## Y₅N (R3̄m), C substituting for N, 1 in 4
r2SCAN results
substitution energy: 2.21 eV

## Al₉PtMoW (P312), neutral W on the Al site (site 2 of 4), 36-atom cell
r2SCAN results
density of states within about 0.4 eV of the Fermi level: 0.464 states/eV per atom

## inverse perovskite InTi₃N, Y substituting for In, 1 in 8
r²SCAN+D3(BJ)-ATM results
substitution energy: 2.09 eV

## BaO₂ (Cmce), F substituting for O (site 1 of 2), 1 in 16
HSE06 results
calculated widest gap near the Fermi level: 3.217 eV
calculated gap between filled and empty levels: 1.166 eV
net spin moment of the cell: 1 μB
largest spin moment on one atom: 0.428 μB

## CdMgSe₂ (I4̄2d)
HSE06 results
elastic constant C33: 63.10 GPa
elastic constant C44: 24.30 GPa
Poisson's ratio (Hill average): 0.346
longitudinal speed of sound in a polycrystal: 4.031 km/s
transverse speed of sound in a polycrystal: 1.954 km/s
elastic Debye temperature: 216.3 K

## Zn₄Mg₂S₅Se (Cm)
M06-SX results
calculated widest gap near the Fermi level: 3.544 eV
calculated gap between filled and empty levels: 3.544 eV

## Co3Pt4Cu (P4/mmm), (110) surface, 3.8 Å film
HISS results
remark: doubtful: the cells may be in different spin or electronic states, so their differences needn't come from the stated change
net magnetic moment: 1.10 μB per atom

## USi₃ (Pm3̄m), Zr substituting for U, 1 in 8
MACE-MPA-0 (machine-learned potential) results
substitution energy: 0.58 eV